[MACE-MPA-0 (machine-learned potential)] trigonal Al₂GaN₆Sc₃ in P3̄m1, neutral point defect V_Sc (site 2 of 2), 48-atom cell, chemical potentials of the pure elements: defect formation energy = 6.2 eV
[r2SCAN] melilite-type Ge₂MnOS₆Sr₂, point defect Cl_O, on 1 of 4 sublattice sites (remark: not the ground state): unit cell dimension a = 9.662 Å, unit-cell parameter c = 6.221 Å, ⟨dNN⟩ (dopant site, 2-fold coordination) = 2.396 Å, change in cell volume per atom = 2.526 %
[r2SCAN] SiSn in I213, (110) surface, 10.1 Å film, hydrogen-capped: calculated lowest direct bandgap = 0.374 eV
[EAM (force field)] Pt4Ag in I4/m: C44 = 82.56 GPa, Voigt-Reuss-Hill Poisson ratio ν_VRH = 0.388, polycrystalline longitudinal sound velocity = 4.243 km s⁻¹, aggregate shear-wave velocity VS = 1.814 km s⁻¹, ΘD (elastic) = 247.2 K
[r2SCAN+D3(BJ)-ATM] cubic AgCaInY in F4̄3m, neutral point defect Y_Ca, calculated in a cell of 32 atoms: DOS within ~0.4 eV of EF = 0.486 states/eV per atom
[r2SCAN] rhombohedral Cl₆MnNa₂Pb in R3, neutral point defect V_Na (site 1 of 2), calculated in a cell of 30 atoms: total magnetization of the cell = 14 μB, maximum atom-resolved spin moment = 4.566 μB
[HISS] SnS in Cmc21, sheet, 1 layer: calculated lowest direct bandgap = 2.546 eV; vs experiment: bulk SnS (orthorhombic, Pnma): smallest direct gap 1.3 eV (approximate)
[r2SCAN] SSeSn, neutral point defect S_Se in a sheet, calculated in a cell of 24 atoms: calculated widest DOS gap near the Fermi level EF = 1.502 eV, calculated energy gap between occupied and unoccupied states = 1.502 eV